Computed values

ωB97M-V//PBE0-D3(BJ) predicts that the gas-phase reaction Mo(NtBu)2(NEt2)2 → Mo(NtBu)2(NEt2) + NEt2 (remark: not checked against measurements) has a bond dissociation enthalpy, ΔH_298 of 305.8 kJ mol⁻¹, a ΔG_rxn at 298 K and 1 bar of 240 kJ mol⁻¹, a ΔG_rxn at 500 K and 1 bar of 194 kJ mol⁻¹ and a ΔG_rxn at 700 K and 1 bar of 148 kJ mol⁻¹.
r2SCAN-D4//PBE0-D3(BJ) gives the gas-phase reaction AlMe2Cl(NMe3) → AlMe2Cl + NMe3 (remark: this method missed its lab check) a bond dissociation enthalpy, ΔH_298 of 132.3 kJ mol⁻¹.